Simulation summary

Formula & Space group & System & Method & Result \\
\hline
Ni$_5$Ga$_3$ & Cmmm & - & MACE-MPA-0 (machine-learned potential) & formation energy -0.37 eV/atom \\
TiRuIrAl & P4mm & -1.5% uniaxial strain along [001] & PBE & calculated band gap 0.00 eV \\